Computed values

We ran LAK with a full core hole on r²SCAN geometries on an O atom (neighbours Zn at 1.96 Å (which has 4 O), In at 2.06 Å (5 O), Zn at 2.07 Å (5 O), Zn at 2.24 Å (5 O)) in amorphous In-Ga-Zn-O (In:Ga:Zn = 1:1:4) (pristine, quenched model 3, 1 eV broadening, energies calibrated against the measured ZnO peak) (remark: such values missed their lab check; a learned potential made the glass) and found that its O K-edge absorption threshold (taken at a cross-section of 0.25 Mb) is 531.30 eV, its absorption-weighted mean photon energy ⟨E⟩ at the O K edge from 528 to 548 eV is 538.20 eV, its energy position of peak 1 of 3 in the O K-edge X-ray absorption near-edge structure is 533.9 eV, its energy of the 2nd of 3 peaks in the O K-edge XANES is 536.7 eV and its photon energy at the 3rd of 3 O K-edge absorption maxima is 539.4 eV.
When the etch step *Al + *NH2 + HI(g) → *Al-I + NH3(g) (HI turning NH2 into NH3) on AlN(0001), with NH2 on three in four of the top Al atoms and NH3 on the rest (1.00 nm² cell) is calculated with rev-vdW-DF2//r²SCAN+rVV10 (remark: not checked against measurements; other bonds change too; the polar slab has an unscreened field), the energy of reaction for infinitely separated reactants and products is 1.47 eV.
When IrAl (CsCl type) (1 0 0) APB, Al-rich, displacement vector 1/2[1 -1 1] is calculated with r2SCAN, the largest interstitial void radius (void center to nearest nucleus) is 1.71 Å.
When the model's 14 N atoms bonded to two Si and one H in the amorphous Si3N4 in a stack of Si₃N₄ on (001)-oriented Si is calculated with PBEsol on HSE06 geometries (remark: atoms' shifts narrowly missed their lab check; one small model of the interface), the average initial-state N 1s core-level shift relative to the mean binding energy inside the amorphous Si₃N₄ is -0.06 eV, the lowest value of the initial-state N 1s core-level shift (CLS) with the mean line inside the a-Si₃N₄ layer taken as zero is -0.36 eV and the maximum initial-state N 1s XPS chemical shift, measured from the mean peak position inside the amorphous Si₃N₄ is 0.31 eV.
We ran transition-state theory on optB88-vdW//r²SCAN+rVV10 on the reaction Ru(tmm)(CO)3 → Ru(tmm)(CO)2* + CO* (Ru(tmm)(CO)3 = tricarbonyl(trimethylenemethane)ruthenium) at a full inhibitor layer of butylamine (bound by BuNH2 → C4H10N* + ½ H2; 6.1 per nm²) on bare Cu(111) slab (in-plane cell area 1.48 nm², pressure of the gas 10 Pa) (remark: not checked against measurements; a surface atom is drawn up, over an unknown barrier; from a constrained structure, not a true saddle; the final products' energy is unknown; with estimated vibrations) and found that its base-10 logarithm of the per-site net rate in s⁻¹ at 150 °C, assuming no competing reactions is -50.8, its base-10 logarithm of the per-site net rate in s⁻¹ at 250 °C, assuming no competing reactions is -41.2 and its base-10 logarithm of the per-site net rate in s⁻¹ at 350 °C, assuming no competing reactions is -34.7.
When gaseous Sb(iBu)Cl2 is calculated with PBE0-D3(BJ), the coordination bond length Sb-C, central atom to ligand is 2.152 Å, the coordination bond length Sb-Cl, central atom to ligand is 2.353 Å, the IAO charge on the central Sb is 0.96 e and the net atomic charge of the central antimony atom by Bader partitioning is 1.40 e.
We ran B2GP-PLYP-D3(BJ)//ωB97X-D3(BJ) on the gas-phase dissociative ionization e⁻ + MoOCl(OEt) → MoOCl + OEt⁺ (rearranged) + 2 e⁻ (remark: not checked against measurements) and found that its thermodynamic threshold energy at 0 K is 10.53 eV.
We ran TASK on r²SCAN geometries on SiGe (F-43m) with a substitutional gallium concentration of 1.5×10²¹ cm⁻³ (6.25% of the silicon sublattice) (ordered alloy, periodically repeated neutral dopants, lattice constants fixed at the undoped r2SCAN values, no SOC) (remark: not checked against measurements) and found that its energy of the L valley above the CBM (undoped) is 0.541 eV and its conduction valley shift (EL − Ec)_doped − (EL − Ec)_undoped is 0.016 eV.
We ran HSE06 (relaxed in HSE06) on Cl occupying the oxygen site in underdense a-InGaZnO₄ (ρ = 5.24 g cm⁻³) (average over sites) (remark: a learned potential made the glass; not checked against measurements; some of its traps are shallow in r2SCAN, and may ionise in a larger cell) and found that its transition level ε(+/-) measured down from the CBM is -0.42 eV.
When gaseous MoCl(OH)⁻ (sextet, anion of: chloro(hydroxo)molybdenum) is calculated with r²SCAN-D4//ωB97X-D3(BJ), the electronic energy of the quartet relative to the sextet is 0.67 eV.
When the reaction OH* + tBuCOOH → O2CtBu* + H2O (tBuCOOH = pivalic acid) on methylated amorphous SiO2 (a model of SiOCH), with 2.8 Si-CH3 and 1.4 OH per nm² (1.45 nm² cell) is calculated with rev-vdW-DF2//r²SCAN+rVV10 (remark: not checked against measurements; one patch of a glass that a learned potential made; the slab may have a lower form), the reaction energy before product desorption, relative to the separated reactants is -0.12 eV, the reaction energy including product desorption, relative to the separated reactants is -0.03 eV and the energy required to desorb the gaseous product is 0.09 eV.
We ran PBE0-D3(BJ)/SMD//B3LYP-D4 with no outer waters on the aqueous conversion of [Cu(C6H4O2)(H2O)2] (distorted tetrahedral, doublet, ligand bound by 2 phenolic O) to [Cu(C6H5O2)(OH)(H2O)] (square planar, doublet, ligand bound by 1 phenolic O and 1 phenolic OH, protonated at coordinated phenolic O) (balanced by liquid water; ligand, in any protonation state: catecholate) (remark: not checked against measurements; a ligand is largely a radical, so the oxidation state is only formal) and found that its change in standard Gibbs free energy at 25 °C is 8.3 kJ/mol.
When wz-AlN with a cation-site B concentration of 8.33% (zero stress, single Al₄₄B₄N₄₈ SQS, homogeneous polarization switching via the nonpolar h-BN-like phase) is calculated with PBEsol (remark: not checked against measurements), the barrier height for polarization switching is 243.7 meV per formula unit and the energy of the polarization-reversed state with respect to the starting state, for a fixed dopant arrangement is 0.0 meV per formula unit.
We ran r²SCAN+rVV10 on the reaction SiH2Cl2(g) → SiHCl2* + H* (dissociative adsorption) at the two atoms of one dimer (bare Si and bare Si) on clean Si(001)-2×1, with one Ge atom just under the site (2.36 nm² cell) (remark: not checked against measurements) and found that its adsorption energy prior to reaction, negative for binding is -0.46 eV and its energy of the product relative to the separated reactants is -2.40 eV.
We ran r²SCAN with semicore states on a Zn atom (bonded to 5 O at 2.03 to 2.21 Å) in amorphous Ga-Zn mixed oxide with a molar Ga-to-Zn ratio of 1:1 (pristine, quenched model 2) (remark: such values missed their lab check; a learned potential made the glass) and found that its ⁶⁷Zn quadrupolar coupling constant C_Q is 13.9 MHz.
When a complex of a Zn monovacancy and Al substituting for Zn in ZnO (ground-state configuration in each charge state) is calculated with HSE06 (remark: its two charges lie on unlike sites or axes; not checked against measurements), the transition level ε(+/0) measured from the VBM is 0.43 eV, the pressure dependence of the (+1/0) level above EV, d(ET − EV)/dP is -18 meV/GPa and the pressure derivative of the (+1/0) level depth below the conduction-band minimum is 34 meV/GPa.
We ran r²SCAN+rVV10 on sodium- and indium-codoped wurtzite ZnO, with 8.33% and 8.33% of cation sites occupied, respectively (σ = 0, single SQS configuration, Zn₄₀Na₄In₄O₄₈) and found that its theoretical density is 5.570 g/cm^3, its effective polar phonon frequency normal to the c axis is 384 cm^-1 and its effective polar phonon frequency (∥ c) is 353 cm^-1.
When wz-AlN with a cation-site La concentration of 33.3% (film orientation (0001), -2% biaxial strain, Al₃₂La₁₆N₄₈ simulation cell, one quasi-random structure) is calculated with r²SCAN+rVV10, the theoretical density is 4.989 g/cm^3, the effective polar phonon frequency normal to the c axis is 417 cm^-1 and the effective polar phonon frequency (∥ c) is 395 cm^-1.
We ran r2SCAN on lithium- and titanium-codoped wurtzite AlN, with 2.08% and 4.17% of cation sites occupied, respectively (σ = 0, single SQS configuration, Al₄₅Ti₂LiN₄₈) (remark: not checked against measurements) and found that its unit-cell parameter a is 3.121 Å and its unit-cell parameter c is 4.978 Å.
We ran RPBE on diffusion of the Au_Rh-V_Rh complex in Rh (path: the lowest for long-range travel) (remark: the same calculation in PBEsol missed its lab check) and found that its migration volume ΔVm = ∂Em/∂P is 3.1 Å³, its lowest slope of migration energy vs. tensile biaxial strain in the (111) plane among hop orientations is -86 meV/%, its rate of change of the diffusion barrier with equibiaxial tensile strain in the (111) plane, highest value over orientations is -53 meV/%, its (∂Em/∂ε)_min over orientations, uniaxial stress along [100], tension positive is -122 meV/% and its highest change in migration barrier per unit tensile strain over all orientations, uniaxial stress along [100] is 39 meV/%.
When interstitial Si in Si (charge -1, spin 1/2, about C2v symmetry, nucleus: Si with 4 Si at 2.35 to 2.36 Å, 6.72 Å from the atom with the most spin, mean of 4 alike) is calculated with PBEsol on HSE06 geometries (remark: probably depends on the cell's size; sensitive to the k-mesh; rough, as it's sensitive to the k-mesh; the isotropic part lacks core polarization), the isotropic ²⁹Si hyperfine parameter A_iso is -5.50 MHz and the b(²⁹Si) (A∥ = a + 2b) is -0.21 MHz.
We ran transition-state theory on HSE06-D3(BJ)//r²SCAN+rVV10 on MoCl5 adsorbed on a full inhibitor layer of benzoic acid (bound by PhCOOH + NH2* → C7H5O2* + NH3; 4.3 per nm²), less one molecule per cell, on NH₂/NH-terminated amorphous Si₃N₄ (4.3 NH₂/nm², 4.3 NH/nm²) (1.16 nm² supercell) (remark: not checked against measurements; its electronic state is in doubt; one patch of a glass that a learned potential made; the slab has a lower form; with estimated vibrations) and found that its molecular desorption activation energy from the local Arrhenius slope at 400 °C is 0.52 eV, its log10 of the molecular desorption rate constant in s⁻¹ at 250 °C is 11.5 and its log10 of the molecular desorption rate constant in s⁻¹ at 400 °C is 12.7.
We ran ωB97X-D3(BJ) on the transition state for the gas-phase ligand-exchange reaction BCl₃ + SiH₂Cl₂ → BHCl₂ + SiHCl₃ (on the singlet surface) and found that its r_B–Cl (breaking bond) is 1.91 Å, its Mayer bond order of the breaking B–Cl bond is 0.86, its r_Si–H (breaking bond) is 1.65 Å, its Mayer bond order of the breaking Si–H bond is 0.49, its forming B–H bond length is 1.30 Å and its Mayer bond order of the incipient B···H bond is 0.48.
We ran PBEsol on Sn-doped tetragonal Hf₀.₅Zr₀.₅O₂ (P42/nmc) with 18.8% of the cation sites substituted (σ = 0, single SQS configuration, Hf₁₃Zr₁₃Sn₆O₆₄) (remark: the same calculation in r2SCAN+rVV10 missed its lab check; linear only in small fields; functionals disagree widely; the atoms moved further after the cell was relaxed, which leaves some stress) and found that its average clamped static dielectric constant is 52.1, its minimum principal value of the static relative permittivity tensor at fixed strain is 18.1, its second-largest principal static permittivity at constant strain is 57.7 and its greatest principal value of the static relative permittivity tensor at zero strain change is 80.4.
We ran ωB97M-V//ωB97X-D3(BJ) on the gas-phase ion-pair formation e⁻ + α-terpinene → C9H13⁺ (SMILES C[CH]C1=CC=C(C)CC1) + CH3⁻ + e⁻ (parent molecule: 1-isopropyl-4-methyl-1,3-cyclohexadiene) (remark: not checked against measurements) and found that its thermodynamic threshold energy at 0 K is 9.04 eV.
We ran HSE06 on Mo substituting for Al in alpha-Al₂O₃ (ground-state configuration in each charge state) (remark: the supercell may bias an open shell's anisotropy; not checked against measurements) and found that its formation enthalpy change ΔHf of the defect (q = +1, EF = E_VBM) at -1.5% hydrostatic volumetric strain is 196 meV, its formation enthalpy change ΔHf of the defect (q = +1, EF = E_VBM) at +1.5% hydrostatic volumetric strain is -188 meV, its strain-induced shift in formation energy under -2% in-plane biaxial strain on (001), q = +1, EF = E_VBM is 461 meV, its strain-induced shift in formation energy under +2% in-plane biaxial strain on (001), q = +1, EF = E_VBM is -232 meV, its formation energy relative to the unstrained crystal at -1% strain under [100] uniaxial stress, charge +1, Fermi energy at the valence band edge is 77 meV and its formation energy relative to the unstrained crystal at +1% strain under [100] uniaxial stress, charge +1, Fermi energy at the valence band edge is -52 meV.
When the gas-phase protolysis NbI5 + CH3OH → Nb(CH3O)I4 + HI is calculated with r²SCAN-D4//ωB97X-D3(BJ) (remark: the same calculation in ωB97M-V missed its lab check on transition metals' reaction enthalpies), the enthalpy of reaction at 298 K is -53.1 kJ/mol.
When an O atom (of a hydroxyl; neighbours In at 2.08 Å (which has 5 O), In at 2.21 Å (6 O); H at 0.983 Å; 0.98 Å from the defect) at interstitial H (charge -1; as a hydroxyl; nearest metals In at 2.5 Å, In at 2.8 Å, In at 2.8 Å, Ga at 2.8 Å and Zn at 2.9 Å) in amorphous In-Ga-Zn oxide (In:Ga:Zn = 10:1:1) is calculated with HSE06 on r²SCAN geometries (remark: such values missed their lab check; a learned potential made the glass; it may ionize in a larger cell; metals trap two of the electrons, and in HSE06 such forms are almost never as stable as charge +1; includes a lasting rearrangement of the glass; the sign means little, as η is near 1), the ¹⁷O quadrupolar coupling constant C_Q is 5.93 MHz and the ηQ is 0.99.
We ran RPBE on rescaled r²SCAN geometries on O bound to the Au vacancy in Al₂Au (Fm-3m) (remark: not checked against measurements) and found that its log10 of the vacancy-to-host-atom ratio at which half of the oxygen is trapped at 100 °C is -23.7, its log10 of the vacancy-to-host-atom ratio at which half of the oxygen is trapped at 400 °C is -13.3 and its log10 of the vacancy-to-host-atom ratio at which half of the oxygen is trapped at 800 °C is -8.5.
We ran r²SCAN + Boltzmann transport with a constant mean free path on B2 ReTi (cell and coordinates from the r²SCAN meta-GGA) (remark: not checked against measurements) and found that its three-axis average of the transverse orbital MR at a field-mean free path product of 100 T nm is 0.32 %, its three-axis average of the transverse orbital MR at a field-mean free path product of 1000 T nm is 11 %, its ordinary (orbital) longitudinal magnetoresistance averaged over three axes at a field–mean-free-path product of 100 T nm is 0.079 % and its ordinary (orbital) longitudinal magnetoresistance averaged over three axes at a field–mean-free-path product of 1000 T nm is 1.9 %.
When interfacial Ti at coincident Ru(0001)/low-quartz SiO₂(0001) (O-terminated) (one solute per 0.82 nm² of interface, lattice-matched at 13:4 surface cells with a 13.9° twist, mismatch strain of -0.9% and -0.9% taken up by SiO₂) is calculated with RPBE (remark: not checked against measurements; an idealized interface, with no sites tried inside the SiO2; a lower, rearranged form isn't counted), the lowest segregation energy, referenced to a substitutional site in bulk Ru (negative values favour segregation) is -2.14 eV.
When Cu substituting for Ti in TiSi (Pnma) is calculated with PBEsol (remark: not checked against measurements), the formation energy relative to the most stable Cu site in the extreme Ti-rich limit, where a native defect has zero formation energy is 4.44 eV, the formation energy relative to the most stable Cu site in the extreme Si-rich limit, where a native defect has zero formation energy is 0.00 eV and the ΔEf relative to the most stable Cu site (midpoint chemical potentials) is 1.11 eV.